iridium dioxide (P4₂/mnm, no. 136), Co diffusing by the vacancy mechanism, Ir-site substitutional–vacancy pair, vacancy also on the Ir site | r²SCAN | cobalt Bader net charge in the minimum-energy state: 1.60 e | local magnetic moment on Co in the most stable configuration: 2.75 μ_B | ΔV_rel (ground state): -5.5 Å³ | nearest cobalt-oxygen separation in the lowest-energy state: 1.96 Å